1. W(CH2)(CH3) adsorbed on Si-terminated tetragonal WSi2(112): rev-vdW-DF2 shortest bond from adsorbate W to surface Si 2.53 Å, shortest bond from adsorbate W to surface W 3.16 Å, shortest bond from adsorbate C to surface Si 1.87 Å, W-C bond length within the adsorbate 2.13 Å, longest C-H bond length within the adsorbate 1.11 Å